{"compound": "tetragonal Cu2As", "space_group": "P4/nmm", "method": "r2SCAN meta-GGA", "remark": "not checked against measurements", "area fraction of open FS sheets [%]": 80, "fraction of the total Fermi surface area in closed hole pockets [%]": 17, "fraction of the total Fermi surface area in closed electron pockets [%]": 2}
{"compound": "m-hafnium oxide", "system": "Tc-on-Hf substitution, net magnetization 0 μB (q = -3), 1 μB (q = -4), metastable geometry for q = -3", "method": "HSE06 hybrid DFT", "remark": "one charge is never the lowest (negative U); a lower electronic state was found; such barriers missed their lab check, and real ones can be far lower", "classical e⁻ capture barrier (CCD curve crossing, q_initial = -3) [eV]": 0.12, "Marcus barrier for electron capture in charge state -3 [eV]": 0.13}
{"compound": "amorphous-phase InGaZnO4", "system": "Zn atom (bonded to 4 O; 3.97 Å from the defect) at an O vacancy holding one H (charge +1; as H on metal; the missing O was bonded to 2 In, 1 Ga and 1 Zn; nearest metals In at 2.0 Å, Zn at 2.1 Å, Ga at 2.2 Å, In at 2.8 Å and Zn at 3.2 Å)", "method": "LAK on r2SCAN geometries", "remark": "such values missed their lab check; a learned potential made the glass; the sign means little, as η is near 1", "C_Q (e²qQ/h) of ⁶⁷Zn [MHz]": -18.4}
{"compound": "O-precovered Ru(0001) (0.25 ML, hcp sites, 2×2)", "system": "Pt atom (in C8H13Pt; bonded to 7 C, and to 2 Ru of the surface) of the adsorbed product of the step Pt(MeCp)Me3 → Pt(MeCp)Me2* + Me*, surface coverage 0.99 nm⁻²", "method": "r2SCAN on r2SCAN+rVV10 geometries", "remark": "the product may have lower forms", "Bader effective charge of platinum in the ground state [e]": 0.24, "atoms-in-molecules (AIM) charge on Pt with the core vacancy present and its charge counted [e]": 0.26, "number of electrons gained by the adsorbate on core-hole formation from Bader analysis, which overestimates the charge transfer": 0.84}
{"compound": "bilayer WS2 (0° twist, sliding from AbA BcB to AbA CaC)", "system": "stacking listed bottom to top, anions in uppercase", "method": "DFT-LDA", "remark": "not checked against measurements; the LDA lacks long-range dispersion", "binding energy between the layers [meV/Å²]": 12.16}
{"compound": "polar orthorhombic (Pca21) HfO2 with Gd on 12.5% of the cation sites, Ti on 6.25% of the cation sites and compensating vacancies on 3.12% of the O sites", "system": "stress-free, one quasi-random Hf26Gd4Ti2O62 cell", "method": "HSE06 hybrid DFT", "remark": "the polar phase is strongly distorted", "tr(ε^S)/3 (static, relative)": 23.2, "ε11^S (static, a = long axis)": 20.0, "b-axis static k value at fixed strain": 24.0, "low-frequency dielectric constant along [001], the polar axis, at constant strain": 25.4}
{"compound": "a-SiO2 (4.1 OH/nm²)", "system": "C atom (in C4H10OSi; bonded to 2 H, C and Si) of the adsorbed product of the step O-H* + O-Si(nPr)(OMe)2* → (O)2Si(nPr)(OMe)* + MeOH (earlier: Si(nPr)(OMe)3 binds at O-H and loses OMe as MeOH), surface coverage 0.69 nm⁻²", "method": "r2SCAN+rVV10", "remark": "one small patch, and a learned potential made the glass; the surface is metastable, as it has a lower form; the product may have lower forms", "d_C-H [Å]": 1.10, "bond distance R(C–C) [Å]": 1.53, "d_C-Si [Å]": 1.84, "Δz above the uppermost heavy atom of the adsorbate-free surface [Å]": 2.0}
{"compound": "4H-SiC", "space_group": "P6_3mc", "system": "sulfur-nitrogen pair (S_{C}–N_{C}), 4H polytype, charge +1, Cs symmetry, local vibrational mode: the 2nd highest of 2, in a phonon gap", "method": "PBEsol at r2SCAN's lattice", "remark": "its lab check passed, but had no case like this", "ω_harm (96-site cell, 1 k-point) [cm-1]": 633}
{"compound": "amorphous form of HfF4", "system": "reaction Hf(py)2* + 4 F* → Hf vacancy + HfF4(py)2(g) (py = pyridine) at a top Hf atom (originally bonded to 6 F), surface unit cell of 1.39 nm²", "method": "rev-vdW-DF2//r2SCAN+rVV10", "remark": "not checked against measurements; a state may be metastable; one site of one small amorphous model", "energy cost of releasing the etch product from the surface into the gas phase [eV]": 2.68}
{"compound": "β-Si3N4", "space_group": "P6_3/m", "system": "vacancy-oxygen pair (Va_{N}–O_{N}), lowest formation energy configuration for each q", "method": "r2SCAN meta-GGA", "remark": "the supercell may bias an open shell's anisotropy; not checked against measurements", "P_min (q = -1, EF at VBM), lowest principal value of the elastic dipole tensor Pij (P > 0 for expansion) [eV]": -10.5, "middle eigenvalue of the elastic dipole tensor, charge state -1, EF at the valence band maximum (positive for lattice expansion) [eV]": 1.7, "most positive principal value of the elastic dipole tensor for charge state -1, Fermi level pinned at the VBM (positive for an expansive defect) [eV]": 12.0}
{"compound": "A15 V3Si", "space_group": "Pm-3n", "method": "optB88-vdW//rev-vdW-DF2", "remark": "not checked against measurements", "free energy of formation at 200 °C from harmonic phonons [eV/atom]": -0.393, "free energy of formation at 300 °C from harmonic phonons [eV/atom]": -0.391, "free energy of formation at 400 °C from harmonic phonons [eV/atom]": -0.389}
{"compound": "YAG (Y3Al5O12)", "space_group": "Ia-3d", "system": "P on O's site", "method": "DD-RSH-CAM", "remark": "the host's gap may be too wide; this method missed its lab check", "(+3/+1) thermodynamic transition level above the valence band edge [eV]": 4.32, "(+3/+1) thermodynamic transition level below the conduction band edge [eV]": 3.77, "(+1/-1) thermodynamic transition level above the valence band edge [eV]": 4.94, "(+1/-1) thermodynamic transition level below the conduction band edge [eV]": 3.15}
{"compound": "O-atom transfer MoOCl3(g) + CO(g) → MoCl3(g) + CO2(g)", "method": "PBE0-D3(BJ)//ωB97X-D3(BJ)", "remark": "the same calculation in ωB97M-V missed its lab check on activation energies", "enthalpy of the doublet transition state relative to the separated reactants at 298 K [kJ mol⁻¹]": 105.2}
{"compound": "O-covered Mo(110) (0.50 ML, threefold sites, 2×1)", "system": "O atom (in CH3O; bonded to C, and to 3 Mo of the surface) of the adsorbed product of the step MeOH → OMe* + H* (MeOH dissociates at a bond to H), surface coverage 0.89 nm⁻²", "method": "r2SCAN+rVV10", "remark": "the product may have lower forms", "d_O-C [Å]": 1.44, "minimum O–Mo bond distance to the substrate [Å]": 2.08, "length of the longest bond from oxygen to surface molybdenum [Å]": 2.22, "Δz above the uppermost heavy atom of the adsorbate-free surface [Å]": 0.3}
{"compound": "a 3-atom Zn cluster on W(110)", "system": "unreacted with the surface", "method": "DFT (PBEsol)", "remark": "the same calculation in r2SCAN+rVV10 missed its lab check", "energy of the heaped or upright form less the flat-lying form [eV]": 1.31}
{"compound": "YSi2", "space_group": "P6/mmm", "system": "r2SCAN structure", "method": "DFT (PBEsol)", "remark": "the lattice has imaginary phonons at 295 K in one or more functionals", "ballistic conductance per unit area across the (0001) plane [×10¹⁵ S/m²]": 0.696, "ballistic conductance per unit area across the (10-10) plane [×10¹⁵ S/m²]": 1.03, "ballistic conductance per unit area across the (11-20) plane [×10¹⁵ S/m²]": 1.05, "ballistic conductance per unit area across the (10-11) plane [×10¹⁵ S/m²]": 0.916}
{"compound": "N2(a) → 2 N(a) over Rh(111) predosed with N to 6.0 atoms/nm²", "system": "1.01 nm² surface supercell", "method": "rev-vdW-DF2", "remark": "the layer has a lower arrangement that the search missed", "TS bond distance of the cleaving N–N bond [Å]": 1.84, "imaginary frequency of the transition state (magnitude, rigid slab) [cm-1]": 523, "transition-state net Bader charge of the adsorbate [e]": -0.96, "ZPVE correction to the forward barrier height [eV]": -0.07}
{"compound": "wurtzite AlN with Ca on 16.7% of the cation sites and Si on 16.7% of the cation sites", "system": "stress-free, one quasi-random Al32Ca8Si8N48 cell, uniform polarization reversal through the layered hexagonal structure", "method": "DFT-LDA", "remark": "the same calculation in r2SCAN+rVV10 missed its lab check; real films switch at far lower fields", "Ec,int from the path's maximum slope, forward direction [MV/cm]": 32.6, "backward-switching intrinsic Ec, from the steepest gradient of the energy–polarization path [MV/cm]": 33.1}
{"compound": "free-standing brookite TiO2(100) slab with 6 cation layers", "system": "orientation given in the axes of a 9.2 × 5.4 × 5.1 Å cell, both faces clean", "method": "HSE06 on r2SCAN+rVV10 geometries", "remark": "not checked against measurements; the k-mesh can miss a band edge", "average bulk-based EA of the two surfaces [eV]": 4.92}
{"compound": "H-decorated In vacancy near the interface of amorphous HfO2 on amorphous In3GaZn2O8", "system": "3.2 angstroms inside the In3GaZn2O8 (amorphous) from interface 1", "method": "HISS", "remark": "one site in one model; the same calculation in HSE06 missed its lab check", "E(0/-2) − EV, with EV of amorphous In3GaZn2O8 [eV]": 1.84}
{"compound": "outward diffusion of O at the Ir(111) surface", "system": "the most weakly bound atom of an adsorbed layer of 10.3 O atoms/nm² (6 per cell), with the others left on the surface, from its most stable site up to 2.15 Å deep to that on the surface", "method": "BEEF-vdW on rescaled rev-vdW-DF2 geometries", "remark": "not checked against measurements; the saddle leads to a state with a displaced host atom", "Ea (overall, without ZPE) [eV]": 0.20}
{"compound": "reactant complex of the gas-phase oxidative addition Rh(MeCp) + HCl → RhH(MeCp)Cl", "system": "in the S = 1 spin state", "method": "PBE0-D3(BJ)//ωB97X-D3(BJ)", "remark": "not checked against measurements", "enthalpy relative to the separated reactants at 298 K [kJ mol⁻¹]": -52.6}
{"compound": "bare Cu(111) surface", "system": "band of the skeletal bend at CH bonded to two C (mixed with the bend of CH bonded to two C and Cu; C-C stretch of CH bonded to two C; the 2nd highest in wavenumber of 5 such; one mode per cell) at the reacting site after the step aniline → NHPh* + H* (aniline dissociates at a bond to H), 0.9 nm² supercell", "method": "DFT (PBEsol)", "remark": "such values missed their lab check in r2SCAN+rVV10; the product may have lower forms", "harmonic frequency [cm-1]": 806}
{"compound": "short-circuited TiN(111)/Ga0.67Sc0.33N(0001)/TiN(111) capacitor with a wurtzite film and N-terminated electrodes", "system": "single-domain film of 8 cation layers, zigzag-chain ordering of the minority cation, abrupt interfaces, rocksalt TiN coherently strained to the film", "method": "RPBE on r2SCAN+rVV10 geometries", "remark": "the same calculation in HSE06 missed its lab check", "conduction-band offset from the electrode Fermi level (P away from the interface) [eV]": 2.61, "electron Schottky barrier height with polarization pointing toward the interface [eV]": 2.04, "hole Schottky barrier height with polarization pointing away from the interface [eV]": 0.53, "p-type Schottky barrier with polarisation pointing towards the interface [eV]": 1.10}
{"compound": "antipolar orthorhombic (Pbca) Hf0.5Zr0.5O2 with La on 6.25% of the cation sites and Ta on 6.25% of the cation sites", "system": "stress-free, one quasi-random Hf14Zr14La2Ta2O64 cell", "method": "DFT-LDA", "remark": "not checked against measurements", "shortest pseudocubic lattice parameter [Å]": 5.006, "intermediate pseudocubic lattice parameter [Å]": 5.051, "largest pseudocubic lattice parameter [Å]": 5.208}
{"compound": "amorphous Al2O3 with 7.2 F atoms/nm²", "system": "surface Al atom (bonded to 4 O and F, and to O of the adsorbate; 1.9 Å below the adsorbate-free surface's top heavy atom) beside intact adsorbed N2O, surface coverage 0.90 nm⁻²", "method": "r2SCAN ΔSCF on r2SCAN+rVV10 geometries", "remark": "its lab check passed, but had no case like this; one small patch, and a learned potential made the glass; the surface is metastable, as it has a lower form; its calibration, in a metal, may not carry over", "binding energy Eb of the aluminum 2p3/2 level with respect to the vacuum level of the surface without adsorbates (calibrated to one measured line) [eV]": 82.07}
{"compound": "layered hexagonal (held flat) Al0.67Sc0.33N with La on 16.7% of the cation sites", "system": "clamped to the wurtzite phase's (0001) plane at -1% biaxial strain, one quasi-random Al24Sc16La8N48 cell", "method": "r2SCAN+rVV10", "effective coordination number of nitrogen": 3.1, "average length of bonds to N [Å]": 1.941}
{"compound": "AlN", "space_group": "P6_3mc", "system": "ordered alloy with Ga substituting for 1 of 2 Al atoms, B4 parent lattice, cell formula AlGaN2, cell symmetry P3m1, total charge 0, complete (0001) planes of Ga, [0001] tensile test under uniaxial stress conditions", "method": "r2SCAN meta-GGA", "ε_trans (⊥ load, ⊥ [2-1-10]) at ε_axial = +1% [%]": -0.2, "ε_trans (⊥ load, ⊥ [2-1-10]) at ε_axial = +2.5% [%]": -0.4, "ε_trans (⊥ load, ⊥ [2-1-10]) at ε_axial = +5% [%]": -0.8, "ε_trans (⊥ load, ⊥ [2-1-10]) at ε_axial = +7.5% [%]": -1.0, "ε_trans (⊥ load, ⊥ [2-1-10]) at ε_axial = +10% [%]": -1.2, "ε_trans (⊥ load, ⊥ [2-1-10]) at ε_axial = +12.5% [%]": -1.3}
{"compound": "gaseous GeHBr3⁺", "system": "doublet, cation of: tribromogermane", "method": "ωB97X-D3(BJ)", "∠(Br–Ge–H)_max [degrees]": 121}
{"compound": "trigonal Pt2Ga3", "space_group": "P-3m1", "system": "DFT-r2SCAN optimised crystal structure", "method": "DFT (PBEsol)", "ρ₀λ product along a (constant mean free path approximation) [×10⁻¹⁶ Ω m²]": 14.6, "c-axis ρ₀λ figure of merit in the constant-mean-free-path approximation [×10⁻¹⁶ Ω m²]": 26.5, "product of bulk resistivity and electron mean free path ρ0λ (constant λ, conductivity averaged over directions) [×10⁻¹⁶ Ω m²]": 17.2}
{"compound": "Y,Ge-codoped polar orthorhombic (Pca2_1) Hf0.5Zr0.5O2 with Y on 6.25% and Ge on 3.12% of the cation sites and compensating vacancies on 1.56% of the O sites", "system": "fully relaxed, single Zr15Hf14Y2GeO63 SQS", "method": "r2SCAN+rVV10", "tr(ε^S)/3 (static, relative)": 24.0, "ε11^S (static, a = long axis)": 20.3, "b-axis static k value at fixed strain": 25.0, "low-frequency dielectric constant along [001], the polar axis, at constant strain": 26.8}
{"compound": "an isolated pair of neutral C and Ar atoms", "system": "lowest electronic state found, relative to the separate atoms", "method": "scalar-relativistic r2SCAN", "remark": "not checked against measurements", "interaction energy ΔE_int at 1.4 Å [eV]": 3.896, "interaction energy ΔE_int at 1.5 Å [eV]": 2.525, "interaction energy ΔE_int at 1.6 Å [eV]": 1.645, "interaction energy ΔE_int at 1.8 Å [eV]": 0.661, "interaction energy ΔE_int at 2 Å [eV]": 0.208, "interaction energy ΔE_int at 2.2 Å [eV]": 0.018}